Calculated properties

We ran r²SCAN+U+rVV10 and HSE06 on monoclinic CrCl₃ and found that its low-frequency dielectric constant is 5.0.
When LaFeO₃ perovskite (space group Pnma) is calculated with r²SCAN+U and HSE06, the low-frequency dielectric constant is 32.0.
We ran r²SCAN and HSE06 on PdSnF₆ (space group P3̄1c) and found that its low-frequency dielectric constant is 5.4.
When BaZnCr2O8 (space group R-3) is calculated with r²SCAN, the low-frequency dielectric constant is 10.1.